Task: estimate the r2SCAN-D4//ωB97X-D3(BJ) result for the gas-phase dissociative electron attachment e⁻ + InEt2(hmds) → InEt2⁻ + hmds (hmds: bis(trimethylsilyl)amido) (remark: not checked against measurements).
Answer: thermodynamic threshold (T = 0 K) 2.17 eV

Task: estimate the optB88-vdW//r2SCAN+rVV10 result for the reaction Hf(OtBu)4 → Hf(OtBu)3* + OtBu* (Hf(OtBu)4 = tetrakis(tert-butoxo)hafnium) at a full inhibitor layer of acetic acid (bound by AcOH → C2H3O2* + ½ H2; 7.4 per nm²) on W(110) (clean surface) (simulation cell cross-section 1.48 nm²) (remark: not checked against measurements; a surface atom is drawn up, over an unknown barrier; from a constrained structure, not a true saddle; the inhibitors move aside, over an unknown barrier).
Answer: energy of the transition state with respect to the separated reactants 7.12 eV, activation energy from the adsorbed state 8.15 eV and ΔETS, inhibited minus uninhibited surface, each at its best site 9.54 eV